{"formula": "ScV₂O₆", "sg": "#8", "case": "temperature: 100", "xc": "Boltzmann equation in r²SCAN+U", "mean phonon Γ/ω at 100 K (r2SCAN+U BTE) [%]": 1.24, "relative contribution of phonon coherences to the lattice thermal conductivity at 100 K (BTE, r2SCAN+U) [%]": 1.12}